Computed values

Compound	Case	Method	Remark	net per-cycle Mo growth at 400 °C [atoms/nm²]
MoH2(EtCp)2/O$_{2}$ thermal ALD process for Mo on Mo(110)	doses: 10 Pa for 2 s then 100 Pa for 10 s, with 5 s purges	a mean-field microkinetic model on rev-vdW-DF2 (worse than guessing on published processes)	this model missed its lab check; the precursor already loosens a ligand as it lands; the model has no sink for the precursor's carbon, so any that stays limits growth; saturation is unsure, as dense layers rebuild the surface; self-limited growth, with solid MoO2 favoured	1.4